Calculated properties

- baddeleyite-type HfO2, pair made of a N atom occupying an O lattice site and an Y atom occupying a Hf lattice site, charge +3, spin 1/2, on the O site with 3 Hf at a mean 2.08 Å, about C1 symmetry, nucleus: N with 2 O at 1.34 to 1.36 Å, 2 Hf at 2.47 to 2.58 Å and 1 Y at 2.95 Å, part of the defect and with the most spin: HSE06 hybrid DFT principal component of A(¹⁴N) with the smallest absolute value 0.90 MHz, nitrogen-14 hyperfine interaction tensor eigenvalue with the middle absolute value 2.56 MHz, largest-magnitude principal value of the ¹⁴N hyperfine tensor 125 MHz, core contribution to A_iso(¹⁴N) -40.8 MHz
- AlN, pair made of a Ti atom occupying an Al lattice site and an Y atom occupying an Al lattice site, charge -1, spin 1, about Cs symmetry, nucleus: N with 2 Al at 1.81 Å, 1 Y at 2.12 Å and 1 Ti at 2.18 Å, 2.18 Å from the atom with the most spin: HSE06 hybrid DFT principal component of A(¹⁴N) with the smallest absolute value -2.30 MHz, nitrogen-14 hyperfine interaction tensor eigenvalue with the middle absolute value -2.46 MHz, largest-magnitude principal value of the ¹⁴N hyperfine tensor -3.93 MHz, core contribution to A_iso(¹⁴N) -0.13 MHz
- β-Si3N4, pair made of a Mg atom occupying a Si lattice site and a Ti atom occupying a Si lattice site, charge -1, spin 1/2, about C1 symmetry, nucleus: N with 3 Si at 1.73 to 1.77 Å, 2.85 Å from the atom with the most spin: HSE06 hybrid DFT principal component of A(¹⁴N) with the smallest absolute value 1.08 MHz, nitrogen-14 hyperfine interaction tensor eigenvalue with the middle absolute value 1.09 MHz, largest-magnitude principal value of the ¹⁴N hyperfine tensor 15.2 MHz, core contribution to A_iso(¹⁴N) -4.54 MHz
- wurtzite GaN (P63mc), Li on Ga's site next to S on N's site, charge +1, spin 1, about Cs symmetry, nucleus: N with 3 Ga at 1.94 to 1.98 Å and 1 Li at 2.12 Å, with the most spin, mean of 2 alike: HSE06 hybrid DFT principal component of A(¹⁴N) with the smallest absolute value -4.46 MHz, nitrogen-14 hyperfine interaction tensor eigenvalue with the middle absolute value -4.75 MHz, largest-magnitude principal value of the ¹⁴N hyperfine tensor 49.3 MHz, core contribution to A_iso(¹⁴N) -18.3 MHz
- cubic BN, B on the N site, charge -1, spin 1/2, about C3v symmetry, nucleus: N with 4 B at 1.56 Å, 5.04 Å from the atom with the most spin, mean of 3 alike: HSE06 hybrid DFT principal component of A(¹⁴N) with the smallest absolute value 0.65 MHz, nitrogen-14 hyperfine interaction tensor eigenvalue with the middle absolute value 0.68 MHz, largest-magnitude principal value of the ¹⁴N hyperfine tensor 1.35 MHz, core contribution to A_iso(¹⁴N) -0.18 MHz